Computed values

Crystal  Space group  Method  Remark  Mean Fermi velocity ⟨vF⟩ [10⁵ m/s]
B2 CaCd  Pm-3m  DFT-PBE  doubtful  6.481